Calculated properties

- La2Ru3Fe3Si4 [P2/m, monoclinic], -1.5% uniaxial strain along [010], other dimensions held: PBEsol magnetic moment per atom 0.3 Bohr magnetons per atom
- CuNiAs2O7 [P21, monoclinic]: r2SCAN magnetic moment per atom 0.1 Bohr magnetons per atom
- RuCoSnAl [P4mm, tetragonal]: revPBE magnetic moment per atom 0.1 Bohr magnetons per atom
- MnRhGe [P-62m, hexagonal], -3% uniaxial strain along [1-100]: PBEsol magnetic moment per atom 1.3 Bohr magnetons per atom
- CoAgCu [Imm2], at 1.5 GPa: PBEsol magnetic moment per atom 0.5 Bohr magnetons per atom
- MoMn [Cmmm, orthorhombic]: LDA magnetic moment per atom 0.6 Bohr magnetons per atom
- CoPd [P-6m2, hexagonal], -2.4% uniaxial strain along [11-20]: PBEsol magnetic moment per atom 1.1 Bohr magnetons per atom; vs measured: unstrained CoPd (phase not stated): saturation moment per atom = 1.16 μB
- Pb2BiVO6 [P4/mmm]: PBEsol (remark: not the ground state) magnetic moment per atom 0.1 Bohr magnetons per atom
- IrRhCo2 [P2/m]: WC magnetic moment per atom 1.1 Bohr magnetons per atom
- ordered CrHf0.5Ti0.5N2 [P2/m, monoclinic], +1.2% shear strain between [100] and [010]: PBEsol (remark: doubtful) magnetic moment per atom 0.5 Bohr magnetons per atom
- CuH4CoO4 [P-1, triclinic]: HSE06 magnetic moment per atom 0.4 Bohr magnetons per atom
- VSe2 (vanadium diselenide), nanosheet, +0.5% biaxial strain in its plane: PBE (remark: not the ground state; doubtful) magnetic moment per atom 0.2 Bohr magnetons per atom
- Cr2AlNbSe6 [R3, rhombohedral], +0.75% biaxial strain in the (0001) plane: PBE magnetic moment per atom 0.4 Bohr magnetons per atom
- CoCu [P3m1], +1.5% biaxial strain in the (0001) plane, other dimensions held: r2SCAN magnetic moment per atom 0.9 Bohr magnetons per atom
- Mg3CuO4 [P2/m, monoclinic]: HSE06 magnetic moment per atom 0.1 Bohr magnetons per atom
- MnAsTe3 [C2/m, monoclinic]: LDA magnetic moment per atom 0.0 Bohr magnetons per atom